Computed values

| Crystal | Case | Method | Remark | Average bond length of 3-fold coordinated O at the surface with the higher vacuum level [Å] | Average net Bader charge of O with 3 cation neighbors at the face with the higher E_vac [e] | Average bond length of 4-fold coordinated O at the surface with the higher vacuum level [Å] | Average net Bader charge of O with 4 cation neighbors at the face with the higher E_vac [e] | Average bond length of OH bonded to 1 cation on the surface with the higher vacuum level [Å] | Mean q_Bader of OH bound to 1 cation (face with higher E_vac) [e] |
|---|---|---|---|---|---|---|---|---|---|
| unsupported 5-cation-layer HfO₂ (211) slab cleaved from the antipolar Pbca phase | Miller indices referred to a 10.0 × 5.2 × 5.0 Å cell, 4 H₂O adsorbed per 89 Å² surface cell on each side | r2SCAN+rVV10 | not checked against measurements; sensitive to the arrangement of H | 2.13 | -1.32 | 2.17 | -1.34 | 2.09 | -0.67 |